First-principles data

Compound  Case  Method  Remark  Result
amorphous InGaZnO4  O atom (bonded to 3 In, 1 Ga and 1 Zn; to 2 In, 1 Ga and 1 Zn without the defect; 3.92 Å from the defect) at interstitial H (charge -1; as a hydroxyl; nearest metals Zn at 2.6 Å, Ga at 2.7 Å, In at 2.7 Å, Zn at 2.8 Å and Ga at 2.8 Å)  DFT-r2SCAN  such values missed their lab check; a learned potential made the glass; metals trap two of the electrons, and in HSE06 such forms are almost never as stable as charge +1  nuclear quadrupole coupling constant C_Q of ¹⁷O -2.84 MHz; η_Q 0.31
amorphous In-Zn oxide (In:Zn = 1:2)  O atom (bonded to 3 In and 1 Zn; 2.84 Å from the defect) at an O vacancy holding one H (charge +1; as H on metal; the missing O was bonded to 3 In and 1 Zn; nearest metals Zn at 2.1 Å, In at 2.1 Å, In at 2.6 Å, In at 3.1 Å and In at 3.2 Å)  LAK on r²SCAN geometries  such values missed their lab check; a learned potential made the glass  nuclear quadrupole coupling constant C_Q of ¹⁷O -1.77 MHz
amorphous Ga-Zn oxide (Ga:Zn = 1:1)  O atom (bonded to 2 Ga and 1 Zn; 2.76 Å from the defect) at interstitial H (charge -1; as a hydroxyl; nearest metals Ga at 2.3 Å, Zn at 2.5 Å, Zn at 2.8 Å, Zn at 2.9 Å and Zn at 3.0 Å)  LAK on r²SCAN geometries  such values missed their lab check; a learned potential made the glass; metals trap two of the electrons, and in HSE06 such forms are almost never as stable as charge +1; includes a lasting rearrangement of the glass  nuclear quadrupole coupling constant C_Q of ¹⁷O 4.40 MHz